Calculated properties

* amorphous HfO<sub>2</sub> with 6.7 OH groups/nm², surface O atom (bonded to 2 H and Hf; donating an H bond to F; 0.4 Å above the adsorbate-free surface's top heavy atom) beside intact adsorbed MoF6, at a coverage of 0.84/nm²: r2SCAN on r2SCAN+rVV10 geometries (remark: one small patch, and a learned potential made the glass; partly dissociated, with a bond stretched by over 18%; a bond of the surface opens) Q<sub>Bader</sub> of O (ground state) -1.31 e, Bader charge of O with the core hole (hole charge included) -0.95 e
* amorphous SiO<sub>2</sub> after drying, with 1.4 free OH/nm² and exposed, strained Si centers, O atom (in C2F3O2; bonded to C) of reacted CF3COOH (split into C2F3O2 (on Si) and H (on O)), at a coverage of 0.69/nm²: r2SCAN on r2SCAN+rVV10 geometries (remark: one small patch, and a learned potential made the glass; the surface is metastable, as it has a lower form; other products may be lower) Q<sub>Bader</sub> of O (ground state) -1.15 e, Bader charge of O with the core hole (hole charge included) -0.64 e, core-hole-induced increase in the adsorbate's Bader electron count (overestimates CT) 0.09
* alpha-Al<sub>2</sub>O<sub>3</sub> (R-3c, #167), Pb<sub>Al</sub> center, charge -1, atom: O with 3 Al at 1.78 to 1.89 Å, 1 Pb at 2.19 Å and 1 O at 2.28 Å, 2.2 Å from the defect: r2SCAN QTAIM atomic charge of O in the ground state -1.60 e, Bader charge difference Δq of O (defective minus pristine crystal) 0.07 e